First-principles data

DFT (r2SCAN) run on Al (#225), F-N pair (F off-centre on a vacant Al site and interstitial N), 108-site cell, pair separation 3.16 Å, no common host neighbours, F with 3 and N with 3 Al neighbours finished: shortest N-Al distance = 1.81 Å
DFT (r2SCAN) run on IrAl (Pm-3m), interstitial N, most stable site without zero-point energy, N next to 4 Al and 2 Ir (remark: the real crystal is probably full of vacancies, unlike this ideal one) finished: shortest N-Al distance = 1.85 Å, shortest N-Ir distance = 1.97 Å, distance of N from the nearest ideal Ir site = 1.57 Å